DFT results

Formula & Space group & System & Method & Remark & Surface energy [J/m2] \\
\hline
tetragonal Ag2Zr & I4/mmm & (100) face, d_slab = 3.5 Å & HSE06 hybrid DFT & doubtful: it includes the strain energy of another functional's geometry & 1.58 \\
hexagonal In3Rh2La3 & P-62m & (10-10) face, d_slab = 6.6 Å & vdW-DF-cx & doubtful: it includes the strain energy of another functional's geometry & 1.21 \\
orthorhombic Ag2Au6Ge & Cmmm & (010) face, d_slab = 21.1 Å & HISS & doubtful: it includes the strain energy of another functional's geometry & 0.97 \\
ilmenite-type calcium metastannate & - & (10-11) face, d_slab = 4.5 Å & HSE06 hybrid DFT & - & 1.00 \\